With DFT (PBEsol), we obtain for P substituting for Si at the coincidence interface of C54 TiSi₂(001) with bcc Ta(110) (one solute atom per 1.18 nm², matched at 6:15 surface cells, rotated by 10.7°, Ta strained by 1.6% and 0.2%, with a the shortest axis and c the longest) (remark: not checked against measurements; an idealized interface, with no sites tried inside the Ta) a lowest segregation energy, referenced to a substitutional site in bulk TiSi₂ (negative values favour segregation) of -0.14 eV.

With RPBE, we obtain for Sn substituting for Si at the (113) twin boundary in C54 TiSi2 (one solute atom per 0.72 nm², with a the shortest axis and c the longest) (remark: not checked against measurements) a lowest segregation energy, referenced to a substitutional site in bulk TiSi₂ (negative values favour segregation) of -1.02 eV.